Computed values

| crystal | system | theory | result |
|---|---|---|---|
| monoclinic ZrO2 | Mn-for-Zr substitution, charge +1, spin 2, about C1 symmetry | r2SCAN on HSE06 geometries | net spin on all the Mn atoms 2.85 electrons; net spin on all the O atoms 1.15 electrons; net spin on all the Zr atoms 0.00 electrons |
| zincite (ZnO) | Mn-for-Zn substitution, charge 0, spin 5/2, about C3v symmetry | r2SCAN on HSE06 geometries | net spin on all the Mn atoms 4.56 electrons; net spin on all the O atoms 0.37 electrons; net spin on all the Zn atoms 0.07 electrons |